First-principles data

crystal	symmetry	case	functional	remark	result
cubic americium(IV) oxide	Fm-3m, no. 225	N<sub>O</sub> defect, 1 in 16	r2SCAN	-	M<sub>tot</sub> per cell 39 μ_B; max. atomic spin moment m<sub>s</sub> 4.851 μ_B
CdCN2	R-3m	(10-10) surface, 4.1 Å film	LDA	-	calculated energy band gap 0.00 eV
hexagonal magnesium boronitride(0001) slab	P6<sub>3</sub>/m, no. 176	6.7 Å film	HSE06	-	EA 2.45 eV
tetragonal AuMgSr<sub>2</sub>(110) slab	P4/mmm, no. 123	8.1 Å film	HSE06	doubtful	DOS near E<sub>F</sub> (about ±0.2 eV) 0.770 states/eV per atom
monoclinic InZnCsP<sub>2</sub>(010) slab	C2/m, no. 12	8.3 Å film	PET-OMat-S (machine-learned potential)	-	E<sub>surf</sub> 0.39 J m⁻²
boron monoselenide	-	C<sub>B</sub> defect in a sheet, 1 in 32	r2SCAN	-	vacuum work function 3.43 eV
open-framework elemental silicon (Si24)	-	Mg<sub>Si</sub> defect (site 3 of 3), 1 in 60	HSE06	-	max. atomic spin moment m<sub>s</sub> 0.000 μ_B
cubic Sn<sub>3</sub>SrBa<sub>4</sub>O<sub>12</sub>	Im-3m, no. 229	v<sub>O</sub><sup>0</sup> defect (next to 2 Sn), 40-atom cell, from the pure elements	HSE06	doubtful: it includes the strain energy of another functional's geometry	ΔE<sub>f</sub> -2.72 eV
tetragonal InZrSc<sub>2</sub>	I4/mmm, no. 139	-	LDA	doubtful: it includes the strain energy of another functional's geometry	ΔE<sub>f</sub> -0.28 eV per atom
hexagonal VMo<sub>2</sub>WTe<sub>8</sub>	P-6m2, no. 187	-	rVV10	doubtful: the moment doesn't fit the electron count, so bands are partly filled on this k-mesh	max. atomic spin moment m<sub>s</sub> 1.035 μ_B
ordered Mg<sub>0.5</sub>Zn<sub>0.5</sub>O	-	(001) slab, about 12 Å thick ({110} on the underlying cubic axes)	PBEsol	-	EA 4.67 eV
trigonal ordered Ta<sub>0.5</sub>Nb<sub>0.5</sub>MoP<sub>2</sub>	P3m1, no. 156	-	r2SCAN	-	ΔE<sub>f</sub> -0.85 eV per atom
orthorhombic Rh<sub>5</sub>Sr<sub>2</sub>Ge<sub>4</sub>	Fmmm, no. 69	v<sub>Rh</sub><sup>0</sup> defect (site 3 of 3), 33-atom cell	PBEsol	-	DOS near E<sub>F</sub> (about ±0.4 eV) 0.399 states/eV per atom
monoclinic BiCu<sub>2</sub>O<sub>3</sub>	P2<sub>1</sub>/c, no. 14	-	SevenNet-0 (machine-learned potential)	-	Θ<sub>D</sub> (elastic) 233.3 K
tetragonal NbNiGe<sub>2</sub>	P4/nmm, no. 129	Nb<sub>i</sub><sup>0</sup> defect, 32-atom cell, from the pure elements	MACE-MPA-0 (machine-learned potential)	-	ΔE<sub>f</sub> 3.33 eV
CdZn4SeTe4	R3m	-	PET-OMat-S+D3(BJ) (machine-learned potential)	-	VRH shear modulus G 17.92 GPa; VRH Young's modulus 47.71 GPa; C11 74.21 GPa; C12 33.93 GPa; C13 29.84 GPa; C33 88.99 GPa
orthorhombic IrAsTe	Pca2<sub>1</sub>, no. 29	-	PBEsol	-	V/N 19.6 A^3/atom
Pb5S3Se2	C2/m	N substituting for S (site 1 of 2), 1 in 9	PBEsol	-	substitution energy 3.49 eV
orthorhombic VTaGe(010) slab	Pnma, no. 62	6.8 Å film	MACE-MPA-0 (machine-learned potential)	-	E<sub>surf</sub> 2.24 J m⁻²
monoclinic Ga<sub>2</sub>Zn<sub>3</sub>Ag<sub>2</sub>(100) slab	C2/m, no. 12	8.6 Å film	HSE06	doubtful: it includes the strain energy of another functional's geometry	E<sub>surf</sub> 0.85 J m⁻²
In3Ga4P4As3	R3m	neutral Ga vacancy (next to 4 As), 42-atom cell, from the pure elements	HSE06	doubtful: it includes the strain energy of another functional's geometry	ΔE<sub>f</sub> 2.91 eV
tetragonal Fe<sub>3</sub>RuSr<sub>4</sub>O<sub>12</sub>	P4/mmm, no. 123	B<sub>i</sub><sup>0</sup> defect, 40-atom cell, from the pure elements	r2SCAN	doubtful	ΔE<sub>f</sub> 0.61 eV
triclinic Sn<sub>3</sub>PtSr<sub>3</sub>	P-1, no. 2	Al<sub>Sn</sub> defect (next to 1 Pt and 1 Sn), 1 in 12	HSE06	-	DOS near E<sub>F</sub> (about ±0.4 eV) 0.356 states/eV per atom
tetragonal Ga<sub>7</sub>ZnCa<sub>2</sub>	P-4m2, no. 115	v<sub>Ca</sub><sup>0</sup> defect, 30-atom cell, from the pure elements	PET-OMAD-S (machine-learned potential)	-	ΔE<sub>f</sub> 2.47 eV